DFT results

DFT-r2SCAN gives N on the Si site (NSi) in β-silicon nitride (charge-state-specific ground-state geometry) (remark: not checked against measurements) a relaxation volume ΔV_rel of the +1 charge state, Fermi energy at the valence band edge of -10.5 Å^3, a ΔV_rel (q = +1, E_F = E_C) of -8.2 Å^3, a change in formation energy per unit tensile biaxial strain in the (001) plane for charge state +1 with the Fermi level at the valence band maximum of 254 meV/%, a rate of change of the formation energy with uniaxial-stress tensile strain along [100], q = +1, Fermi energy at the valence band edge, lowest value over orientations of 54 meV/% and a max. dE_f/dε over orientations (uniaxial stress ∥ [100], tensile ε > 0, q = +1, E_F = E_VBM) of 91 meV/%.

rev-vdW-DF2 predicts that thiophene adsorbed on bare NiAl(110) (1.08 intact molecules per nm²) (remark: the same calculation in r2SCAN+rVV10 missed its lab check) has an adsorption energy, defined as E(adsorbate/surface) − E(surface) − E(free adsorbate) of -0.62 eV.

B3LYP-D4/C-PCM gives the intermediate in the aqueous cleavage of the In-O bond of In(OH)2(H2O)-OSn(OH)3 (a cluster model of an oxide of In, Ga, Zn or Sn, such as IGZO or ITO) by HF (3 further explicit waters, etchant at 1 mol/L, a path on which the metal first binds the new group; at this point: with the bond whole and a new group other than water on the metal) a distance between the central In and the leaving O of 2.183 angstrom, a length of the new In-F bond of 2.079 angstrom and a ∠(new bond, bond to LG) of 87 degrees.

transition-state theory on rev-vdW-DF2//r2SCAN+rVV10 (no better than guessing on published processes) gives the initial uptake of tricarbonyl(trimethylenemethane)ruthenium after the inhibitor butylphosphonic acid (100 Pa; a layer with a one-molecule gap in each cell wherever it stays) on clean Ru(0001) versus NH2/NH3-terminated AlN(0001) (3:1 ratio, all topmost Al atoms capped) (precursor partial pressure 10 Pa) (remark: this method missed its lab check on sticking probabilities; first steps on ideal surfaces, not a film's selectivity; this approach missed its lab check on selectivity; uptake on AlN may be too low; uptake on Ru(0001) is rough) a log10 of the relative uptake rate on Ru(0001) versus AlN at 150 °C of -8.3 and a log10 of the relative uptake rate on Ru(0001) versus AlN at 250 °C of -7.0.

r2SCAN+rVV10 gives perovskite SrTiO3 with 2 Sn for Ti in 8 formula units (one quasi-random cell, stress-free, space group Cmc21) (remark: not checked against measurements; its symmetry isn't settled) an average bond length d_av of Sr of 2.723 angstrom, a min. Sr bond length of 2.480 angstrom, an ECN of Sr of 10.6, a largest Sr displacement magnitude u_max from ideal positions of 0.13 angstrom, an average bond length d_av of Sn of 2.033 angstrom and a min. Sn bond length of 2.008 angstrom.

r2SCAN+rVV10 gives an unsupported (100) nanosheet comprising 2 cationic layers of orthorhombic Pca21-Hf0.5Zr0.5O2 (bulk P ∥ c, alternating Hf/Zr planes, unpassivated, faces labeled by P as cut) (remark: not checked against measurements; the film left that phase as it relaxed, and what it became depends on the search) an average M–O_2c bond length on the positive polar face of 2.01 angstrom, an average Bader charge on O atoms bonded to 2 cations at the positively polarized surface of -1.27 e, an average M–O_3c bond length on the positive polar face of 2.12 angstrom and an average Bader charge on O atoms bonded to 3 cations at the positively polarized surface of -1.32 e.

DFT-PBEsol gives wurtzite AlN with Mg on 33.3% of the cation sites and V on 16.7% of the cation sites (stress-free, one quasi-random Al24Mg16V8N48 cell) (remark: the same calculation in r2SCAN+rVV10 missed its lab check; the gap is narrow, which makes responses unsure) an ordinary component of the high-frequency dielectric tensor, E ⊥ c of 6.50 and an optical dielectric constant along the c-axis of 7.11.

a collision-limit estimate on ωB97M-V//PBE0-D3(BJ) gives the gas-phase reaction MoCl2(OH)3 → MoCl2(OH)2 + OH (remark: not checked against measurements) a log10 of the upper limit to the high-pressure-limit rate constant (s⁻¹) at 200 °C of -12.8, a log10 of the upper limit to the high-pressure-limit rate constant (s⁻¹) at 300 °C of -7.3 and a log10 of the upper limit to the high-pressure-limit rate constant (s⁻¹) at 400 °C of -3.6.

RPBE gives Th-doped Σ7 (321)[-111] symmetric tilt grain boundary in fcc Ir (A = 0.83 nm² per solute) (remark: only its sign in r2SCAN was checked against measurements) a Rice-Wang change in work of separation per solute atom, solute at its most stable site on either fracture surface (negative if embrittling) of -2.66 eV.

scalar-relativistic r2SCAN predicts that an isolated pair of neutral Ne and Cd atoms (lowest electronic state found, spin-unrestricted) has a spin-squared expectation value ⟨S²⟩ at 0.5 Å of 2.04, a spin-squared expectation value ⟨S²⟩ at 0.6 Å of 2.01, a spin-squared expectation value ⟨S²⟩ at 0.7 Å of 2.04, a spin-squared expectation value ⟨S²⟩ at 0.8 Å of 2.03, a spin-squared expectation value ⟨S²⟩ at 0.9 Å of 2.01 and a spin-squared expectation value ⟨S²⟩ at 1 Å of 2.00.

RPBE on rescaled r2SCAN geometries gives an isolated 1.78 nm thick (110) slab of Mo (molybdenum) [Im-3m] (8 atomic planes, ordered array of 7.1 F adatoms per nm² on the upper surface, at 300 K, current flow in the [1-1-1] direction) (remark: not checked against measurements) a ballistic electrical conductance per unit transverse length of 24.0 G₀/nm, a conductance per unit cross-section in the ballistic limit of 1.04 ×10¹⁵ S/m², a per-area ballistic conductance ratio (G/A)/(G/A)_bulk of 0.849, a σ/σ_bulk in the constant relaxation time approximation with τ = τ_bulk of 0.621 and a G_bal/G_bal,clean along the same crystal direction of 0.786.

DFT-r2SCAN predicts that a Ga atom (neighbours O at 1.83, 1.84, 1.84 and 1.92 Å; nearest metal Zn at 3.16 Å; 2.75 Å from the defect) at interstitial H (charge 0; as H on metal; nearest metals Zn at 1.8 Å, Ga at 2.7 Å, Zn at 2.8 Å, Ga at 3.1 Å and Ga at 3.2 Å) in non-crystalline InGaZnO4 formed by cooling at 3 kelvin per picosecond (remark: a learned potential made the glass; this method's Ga and In couplings were 30 to 70% too small in two measured radicals; the isotropic part lacks core polarization; this form is never the stable one in HSE06) has an a_iso for ⁶⁹Ga of -21.1 MHz, a principal ⁶⁹Ga hyperfine coupling constant of smallest magnitude of -20.4 MHz, an intermediate-magnitude ⁶⁹Ga A-tensor principal component of -21.4 MHz and a ⁶⁹Ga hyperfine principal value (largest in magnitude) of -21.6 MHz.